First-principles data

## AlBiO3 in Pm-3m, constrained to the TiBiO3 lattice
DFT (r2SCAN) results
average distance from each atom to its closest neighbor: 2.132 Å
mean distance between the aluminum site and the 6 closest atoms: 1.969 Å

## Ag5InSnSb in Pmm2
PET-OMAD-S (machine-learned potential) results
remark: without LO-TO splitting
highest Γ-point phonon frequency: 144 cm^-1

## ZrSn3S8 in R-3m
DFT (PBE) results
incompressibility: 36 GPa

## GaAlP2 in P-4m2, (001) biaxial strain, ε = +1%
GFN1-xTB (tight binding) results
remark: without LO-TO splitting
highest Γ-point phonon frequency: 388 cm^-1

## Ga2Cu in P4/mmm, constrained to the Al2Cu lattice
WC results
DOS near E_F (about ±0.2 eV): 0.340 states/eV per atom
⟨v_F⟩: 10.75 10⁵ m/s

## GeSi2O6 in C222, +3% uniaxial strain along [010], other dimensions held
CHGNet 0.3.0 (machine-learned potential) results
energy relative to the unstrained structure: 5.401 meV atom⁻¹
longitudinal stress in uniaxial tension (+) or compression (−): 3.800 GPa

## CuAl2CGe in P3m1
TPSS results
DOS near E_F (about ±0.2 eV): 0.253 states/eV per atom

## Hf2VS6 in C2/m, (010) biaxial strain, ε = +3.6%
PBE+D3(BJ) results
maximum first-shell V–neighbour separation r_max: 2.431 Å
strain component in the direction normal to (010): -0.742 %